| Crystal | Space group | Case | Theory | Remark | Result |
|---|---|---|---|---|---|
| InNa$_{3}$Cl$_{6}$ | R3 | magnesium substitutional on sodium (Mg$_\text{Na}$) (site 3 of 3), substituted fraction x = 1/9 | PBEsol+D3(BJ) | - | cell spin magnetic moment 1 μ_B; maximum atom-resolved spin moment 0.463 μ_B |
| CaCoNi2Ga4 | R-3m | - | DFT (PBEsol) | - | lowest optical-branch frequency at the BZ center (negative for an imaginary mode) 89.11 1/cm |
| Al$_{3}$Ag$_{7}$ | P$\bar{1}$ | tin substitutional on aluminum (Sn$_\text{Al}$) (next to 12 Ag), substituted fraction x = 1/9 | DFT-LDA | doubtful: it includes the strain energy of another functional's geometry | ΔE$_{sub}$ 0.55 eV |
| HgTe | P3221 | Zr substituting for Hg, 1 in 12 | DFT (PBEsol) | doubtful | ΔE$_{sub}$ -0.84 eV |